With r2SCAN, we obtain for rhombohedral lithium fluoride (LiF) (space group R-3m, No. 166) a magnetic moment per atom of 0.0 μ_B/atom.